Calculated properties

Formula & Space group & Method & Electron effective mass m* [mₑ] \\
\hline
monoclinic Cd$_2$Zn$_4$S$_2$TeSe$_3$ & C2 & DFT (LDA) & 0.08 \\